compound  symmetry  system  method  relative change in the (001) interplanar spacing [%]
TiSi4C5  No. 82  (001) plane strained biaxially by +3.6%  r²SCAN  -3.325
B2NP  No. 115  (001) plane strained biaxially by +1%  r²SCAN  -0.429
CdSiP2  I-42d  -0.5% biaxial strain in the (001) plane  r²SCAN  0.600
ZnHgTe2  No. 115  (001) plane strained biaxially by -3%  r²SCAN  3.556
tetragonal SrC2  I4/mmm  -1.5% biaxial strain in the (001) plane  HSE06  0.278
ZrHfSi2O8  No. 82  (001) plane strained biaxially by +1.2%  r²SCAN  -1.066
SnMnSr2O6  No. 87  (001) plane strained biaxially by -1.2%  HSE06  0.912
NH4At  No. 44  (001) plane strained biaxially by +2%  r²SCAN  -1.785
In5P4Sb  I-4m2  -2% biaxial strain in the (001) plane  r²SCAN  2.152
K4IBrCl2F4  Amm2  -3% biaxial strain in the (001) plane  r²SCAN  5.013
Y2ZrP3  I4/mmm  -1% biaxial strain in the (001) plane  r²SCAN  0.254
D022 TaAl3  I4/mmm  +2% biaxial strain in the (001) plane  r²SCAN  -0.804